According to r2SCAN+U, CuMnO2 [C2/m] has a density of 5.40 g/cm^3 and an E_hull (compound itself excluded from the hull) of -17 meV/atom. When it is measured, the density is 5.34 g/cm³ (crednerite). At the r2SCAN level, BeTiBO4 [Pnma] shows a bulk modulus K of 218 GPa. According to r2SCAN, layered alpha-lithium metaaluminate has a bulk modulus K of 156 GPa. At the r2SCAN+rVV10 level, Na2InAlSn4 [No. 9] shows a modulus of rigidity of 21 GPa and an elastic modulus (E) of 54 GPa. According to r2SCAN, LiBe6 [No. 148] has a density of 1.70 g/cm^3, an E_hull (compound itself excluded from the hull) of 123 meV/atom, a cohesive energy of 3.36 eV/atom and a density of states at the Fermi energy of 0.16 per eV per atom. At the r2SCAN level, a (11-2) slab of chromium heminitride [No. 14] shows a γ_surf of 1.86 J/m². At the r2SCAN level, La3Mg [No. 221] shows a calculated band gap of 0.00 eV. According to r2SCAN, RaPbDyTaO6 [No. 14] has a modulus of rigidity of 66 GPa and an elastic modulus (E) of 170 GPa. At the r2SCAN level, BaPb14Ti16SnO48 [No. 99] shows a formation energy per atom of -2.59 eV/atom. According to AMSET without the carriers' screening of phonons (r2SCAN's bands fitted to HSE06's, with spin-orbit coupling), LiBiTe2 [No. 166] (temperature: 300, bands: hse06, carriers: holes, doping: 19) has a Seebeck coefficient calculated with AMSET at room temperature and a hole concentration of 10¹⁹ cm⁻³ of 275 μV K⁻¹, a maximum p-type power factor at room temperature from AMSET of 19.6 μW/(cm K²), a doping-optimised p-type AMSET power factor along the most favourable axis at room temperature of 20.4 μW/(cm K²), an AMSET peak σS² along the most favorable axis divided by σS² along the least favorable axis at equal p-type doping and 300 K of 1.2 and a peak p-type ZT at room temperature with an assumed lattice thermal conductivity of 0.27. At the Boltzmann equation in PET-MAD, on a structure that the potential relaxed and DFT didn't level, PbHfB2O6 [No. 148] (temperature: 300) shows a relative coherence contribution to the lattice thermal conductivity at room temperature (BTE, machine-learned potential) of 12.23 %, a four-phonon scattering rate normalized to the total rate for heat-carrying phonons at room temperature (BTE with MLP force constants) of 14.9 %, a thermal-conductivity-weighted median phonon mean free path at room temperature from the BTE with a machine-learning interatomic potential of 5.7 nm, a lattice contribution to the a-axis thermal conductivity at room temperature (MLFF + BTE) of 2.58 W/(m K), a MLIP-based phonon thermal conductivity in the b direction at room temperature from Boltzmann transport theory of 2.58 W/(m K) and a MLIP-based BTE lattice thermal conductivity along c at room temperature of 2.08 W/(m K). According to r2SCAN+rVV10, Sn3TeSe2 [No. 62] has a density of 6.14 g/cm^3, an E_hull (compound itself excluded from the hull) of 13 meV/atom and a cohesive energy of 3.45 eV/atom. At the PBEsol level, Nb2Tc2C3 [No. 12] shows a bulk modulus K of 249 GPa. According to r2SCAN, BeHfO3 [No. 167] (temperature: 300) has a r2SCAN BTE lattice thermal conductivity along c at room temperature of 19.19 W/(m K) and a phonon thermal conductivity divided by linear expansion coefficient at room temperature from r2SCAN of 7.03 MW/m. At the r2SCAN level, NaSbSe2 [No. 166] shows a bulk modulus K of 40 GPa. According to HSE06, Sr4Si4C3 [No. 4] (temperature: 300) has a lattice thermal conductivity along the most conductive direction at room temperature from the Boltzmann transport equation with HSE06 of 1.05 W/(m K), a directionally averaged lattice thermal conductivity κ_L of the isotopically pure crystal at room temperature from the HSE06 phonon BTE of 0.74 W/(m K), a relative weight of the four-phonon channel in the scattering of phonons that carry heat, from HSE06-based Boltzmann transport at room temperature of 15.6 %, a phonon mean-free-path at a normalised accumulated thermal conductivity of 0.5 at room temperature (Peierls–Boltzmann equation, HSE06) of 9.7 nm, a BTE-calculated a-axis lattice thermal conductivity κ_L at room temperature at the HSE06 level of 1.05 W/(m K) and a lattice contribution to the thermal conductivity along b at room temperature (Boltzmann transport, HSE06 hybrid functional) of 0.58 W/(m K). According to r2SCAN, a (021) slab of KNaPtTe [No. 59] has a γ_surf of 0.36 J/m². According to r2SCAN, Zr8ON6 [No. 225] has a bulk modulus K of 239 GPa. At the HSE06+D3 level, silicon mononitride [No. 194] shows a calculated min. direct gap of 3.80 eV, a density of 3.13 g/cm^3 and an E_hull (compound itself excluded from the hull) of 302 meV/atom. Measurements on SiN (phase not stated) find a density of 3.17 g/cm³ (silicocyanogen, (Si2N2)x). According to r2SCAN, Ag2AuGe2Si3P6 [No. 8] (remark: without scattering by electrons; metallic, and in good metals electrons carry most of the heat; the lattice part leaves out scattering by electrons, so may be too high) has a lattice thermal conductivity κ_a at room temperature from r2SCAN BTE calculations of 2.91 W/(m K), a lattice thermal conductivity along the b axis at room temperature (BTE, r2SCAN) of 5.45 W/(m K), a r2SCAN BTE lattice thermal conductivity along c at room temperature of 2.81 W/(m K), a directionally averaged lattice thermal conductivity κ_l at room temperature for a monoisotopic composition (Peierls–Boltzmann equation, r2SCAN) of 3.76 W/(m K) and a largest principal value of the r2SCAN BTE lattice thermal conductivity tensor at room temperature of 5.45 W/(m K). At the r2SCAN level, TcMn3Si4 [No. 146] shows an atomic volume of 12.6 Å³ per atom. According to r2SCAN, the (410) surface of Cs8Sb [I4/m] (remark: perhaps lowered by a distortion) has a γ_surf of 0.05 J/m². According to r2SCAN+D4, Ga3AlTeSe3 [No. 8] has a modulus of rigidity of 17 GPa and an elastic modulus (E) of 42 GPa. At the r2SCAN+D3 level, a (210) slab of nitrosyl tetrafluoroborate [No. 19] shows a γ_surf of 0.20 J/m². According to Boltzmann equation in PET-MAD, on a structure that the potential relaxed and DFT didn't, TiPdPb [No. 216] (temperature: 300) has a relative coherence contribution to the lattice thermal conductivity at room temperature (BTE, machine-learned potential) of 0.00 %, a four-phonon scattering rate normalized to the total rate for heat-carrying phonons at room temperature (BTE with MLP force constants) of 14.0 %, a thermal-conductivity-weighted median phonon mean free path at room temperature from the BTE with a machine-learning interatomic potential of 187.9 nm, a lattice contribution to the a-axis thermal conductivity at room temperature (MLFF + BTE) of 10.71 W/(m K), a MLIP-based phonon thermal conductivity in the b direction at room temperature from Boltzmann transport theory of 10.71 W/(m K) and a MLIP-based BTE lattice thermal conductivity along c at room temperature of 10.71 W/(m K). At the r2SCAN+rVV10 level, a (101) slab of La3RuN4F [No. 140] shows a γ_surf of 1.11 J/m². At the r2SCAN level, zirconium trihydride [No. 223] shows a formation energy per atom of -0.40 eV/atom. At the r2SCAN+rVV10 level, KPOF5 [No. 2] shows a bulk modulus K of 28 GPa. According to r2SCAN, Hf3Co2Cu2Bi4 [No. 115] has an atomic volume of 21.3 Å³ per atom. According to r2SCAN, YSc7O8 [No. 225] has a net magnetic moment μ of 0.00 μB per atom. According to HSE06, KAs8O12(AsF6) [No. 47] has a calculated band gap of 5.31 eV. According to r2SCAN, a (103) slab of TiCr2SiB4 [No. 47] has a vacuum work function of 4.61 eV.